{"compound": "orthorhombic Fe3B", "space_group": "Pnma", "method": "r²SCAN", "nearest neighbours (Fe–B) [Å]": 2.08}
{"compound": "orthorhombic As1 Ir1 Se1", "space_group": "Pbca", "method": "r²SCAN", "nearest neighbours (Ir–As) [Å]": 2.43, "nearest neighbours (As–Se) [Å]": 2.46}
{"compound": "Ba3AsP", "space_group": "Cmmm", "method": "r2SCAN+rVV10", "nearest neighbours (Ba–P) [Å]": 3.14, "nearest neighbours (Ba–As) [Å]": 3.23}
{"compound": "orthorhombic CrRu3 intermetallic", "space_group": "Imm2", "method": "r²SCAN", "nearest neighbours (Cr–Ru) [Å]": 2.61, "nearest neighbours (Ru–Ru) [Å]": 2.63}
{"compound": "CuMg14NiO16", "space_group": "Pmmm", "method": "r2SCAN+U", "nearest neighbours (Mg–O) [Å]": 2.03, "nearest neighbours (Cu–O) [Å]": 2.04, "nearest neighbours (Ni–O) [Å]": 2.07}
{"compound": "LaIn4SnS8", "space_group": "R3m", "method": "r2SCAN+rVV10", "nearest neighbours (In–S) [Å]": 2.55, "nearest neighbours (Sn–S) [Å]": 2.61, "nearest neighbours (La–S) [Å]": 2.91}
{"compound": "K4BiPu3Se8", "space_group": "R-3m", "method": "r2SCAN+rVV10", "nearest neighbours (Pu–Se) [Å]": 2.94, "nearest neighbours (Bi–Se) [Å]": 2.96, "nearest neighbours (K–Se) [Å]": 3.28}
{"compound": "orthorhombic AlS (aluminum sulfide)", "space_group": "Pnnm", "method": "r²SCAN", "nearest neighbours (Al–S) [Å]": 2.30}
{"compound": "orthorhombic Ti2AuC (titanium gold carbide)", "space_group": "Cmcm", "method": "r²SCAN", "nearest neighbours (Ti–C) [Å]": 2.09, "nearest neighbours (Au–Au) [Å]": 2.72}
{"compound": "C10H9Cl4N3Pt", "space_group": "P21/m", "method": "r2SCAN+rVV10", "nearest neighbours (N–H) [Å]": 1.02, "nearest neighbours (C–H) [Å]": 1.08, "nearest neighbours (C–N) [Å]": 1.35, "nearest neighbours (Pt–N) [Å]": 2.05, "nearest neighbours (Pt–Cl) [Å]": 2.33}
{"compound": "tetragonal NbVRh2 intermetallic", "space_group": "P4/mmm", "method": "r²SCAN", "nearest neighbours (V–Rh) [Å]": 2.59, "nearest neighbours (Nb–Nb) [Å]": 2.82}
{"compound": "orthorhombic ordered Hf0.5Ti0.5Mo7", "space_group": "Cmmm", "method": "r²SCAN", "nearest neighbours (Mo–Mo) [Å]": 2.68, "nearest neighbours (Hf–Mo) [Å]": 2.74, "nearest neighbours (Ti–Mo) [Å]": 2.74}